Simulation summary

Q: What does SevenNet-0 (machine-learned potential) give for Mg4La2PtPd (Amm2)?
A: The bulk modulus is 57 GPa.

Task: estimate the HSE06 result for monoclinic ordered AgAlSe$_{1.5}$S$_{0.5}$ (C2, #5).
Answer: bulk modulus 58 GPa

Q: What does SevenNet-l3i5 (machine-learned potential) give for rhombohedral potassium hexafluoroplatinate(V) (KPtF$_{6}$) (R$\bar{3}$m, #166)?
A: The bulk modulus is 18 GPa.

Q: What does PET-OMat-S (machine-learned potential) give for K3NaAu2Bi2 (Pm)?
A: The bulk modulus is 17 GPa.